Calculations on WOCl4 adsorbed on a full inhibitor layer of butanethiol (bound by BuSH → C4H9S* + ½ H2; 6.1 per nm²) on pristine W(110) (supercell area 1.48 nm², p_gas = 10 Pa) with transition-state theory on rev-vdW-DF2//r²SCAN+rVV10 (remark: not checked against measurements; the adsorbed precursor is ionized, so this holds only at about one per cell; with estimated vibrations) yield a base-10 logarithm of the equilibrium fractional coverage of the intact adsorbate at 400 °C, without reactions of -5.0.
With transition-state theory on optB88-vdW//r²SCAN+rVV10, we obtain for tetrakis(dimethylamido)hafnium adsorbed on a full inhibitor layer of pentanenitrile (bound by BuCN → C5H8N* + ½ H2; 2.5 per nm²), less one molecule per cell, on pristine Ru(0001) (supercell area 1.57 nm², p_gas = 10 Pa) (remark: not checked against measurements; with estimated vibrations) a base-10 logarithm of the equilibrium fractional coverage of the intact adsorbate at 250 °C, without reactions of -0.5.
With transition-state theory on r²SCAN+rVV10, we obtain for H2 adsorbed on amorphous HfO2 with 6.7 OH per nm² on which Ru(chd)(CO)3 has adsorbed as Ru(chd)(CO)2* with release of CO (supercell area 1.19 nm², p_gas = 10 Pa) (remark: not checked against measurements; one patch of a glass that a learned potential made) a base-10 logarithm of the equilibrium fractional coverage of the intact adsorbate at 250 °C, without reactions of -7.8.
With transition-state theory on r²SCAN+rVV10, we obtain for tetrakis(ethylmethylamido)hafnium adsorbed on (111) face of TiN with a complete NH adlayer in the bulk-continuation nitrogen sites (supercell area 1.47 nm², p_gas = 10 Pa) (remark: not checked against measurements) a base-10 logarithm of the equilibrium fractional coverage of the intact adsorbate at 250 °C, without reactions of -7.0.
Calculations on bis(cyclopentadienyl)ruthenium adsorbed on a-SiO2 with 4.1 F/nm² (supercell area 1.45 nm², p_gas = 10 Pa) with transition-state theory on ωB97M-V//r²SCAN+rVV10 (remark: not checked against measurements; one patch of a glass that a learned potential made; the slab has a lower form) yield a base-10 logarithm of the equilibrium fractional coverage of the intact adsorbate at 250 °C, without reactions of -6.5.
With transition-state theory on rev-vdW-DF2//r²SCAN+rVV10, we obtain for bis(acetylacetonato)dioxomolybdenum adsorbed on a full inhibitor layer of bis(dimethylamino)dimethylsilane (bound by SiMe2(NMe2)2 + H* → SiC4H12N* + C2H7N; 1.8 per nm²), less one molecule per cell, on amorphous Al2O3 with 7.2 OH per nm² (1.11 nm² cell, gas at 10 Pa) (remark: not checked against measurements; crowded by its periodic images; one patch of a glass that a learned potential made; the slab has a lower form; with estimated vibrations) a base-10 logarithm of the equilibrium fractional coverage of the intact adsorbate at 250 °C, without reactions of -1.6.
With transition-state theory on r²SCAN+rVV10, we obtain for (1-ethyl-1,4-cyclohexadiene)(ethylbenzene)ruthenium adsorbed on a full inhibitor layer of acetylacetone (enol) (bound by Hacac → C5H7O2* + ½ H2; 2.7 per nm²) on pristine Cu(111) (supercell area 1.48 nm², p_gas = 10 Pa) (remark: not checked against measurements; with estimated vibrations) a base-10 logarithm of the equilibrium fractional coverage of the intact adsorbate at 250 °C, without reactions of -9.3.
Calculations on MoCl5 adsorbed on a full inhibitor layer of butylphosphonic acid (bound by BuPO3H2 + OH* → PC4H10O3* + H2O; 3.4 per nm²), less one molecule per cell, on native oxide of molybdenum, modeled as amorphous MoO3 with 4.1 OH per nm² (supercell area 1.46 nm², p_gas = 10 Pa) with transition-state theory on rev-vdW-DF2//r²SCAN+rVV10 (remark: not checked against measurements; one patch of a glass that a learned potential made; the reference layer relaxed to a lower form; with estimated vibrations) yield a base-10 logarithm of the equilibrium fractional coverage of the intact adsorbate at 400 °C, without reactions of -7.3.
With transition-state theory on optB88-vdW//r²SCAN+rVV10, we obtain for MoCl5 adsorbed on a full inhibitor layer of butanethiol (bound by BuSH → C4H9S* + ½ H2; 5.0 per nm²), less one molecule per cell, on O-precovered Mo(110) (θ = 0.5 ML, threefold hollows, 2×1 structure) (supercell area 1.82 nm², p_gas = 10 Pa) (remark: not checked against measurements; each molecule is taken to wait as the bound ion; the adsorbed precursor is ionized, so this holds only at about one per cell; the reference layer relaxed to a lower form; with estimated vibrations) a base-10 logarithm of the equilibrium fractional coverage of the intact adsorbate at 400 °C, without reactions of -2.3.
Calculations on H2 adsorbed on a full inhibitor layer of 3-hexyne (bound by hexyne → C6H9* + ½ H2; 3.4 per nm²) on pristine Co(0001) (supercell area 1.47 nm², p_gas = 10 Pa) with transition-state theory on rev-vdW-DF2//r²SCAN+rVV10 (remark: r2SCAN+rVV10 missed its lab check on layers' densities and losses) yield a base-10 logarithm of the equilibrium fractional coverage of the intact adsorbate at 250 °C, without reactions of -7.0.